Calculated properties

1. reaction HCOOH* → CHOH* + O* on Ru(0001) precovered with 2.9 TMM per nm², 1.02 nm² cell, tmm: trimethylenemethane: rev-vdW-DF2 (remark: the barrier may be too high, as the path starts above the reactants' lowest state) O-C separation at the saddle point for the dissociating bond 1.96 Å, ν$_{imag}$ of the transition state (magnitude, slab frozen) 417 cm^-1, net Bader charge on the adsorbate in the activated complex -0.83 e, ΔZPE‡ (forward) -0.05 eV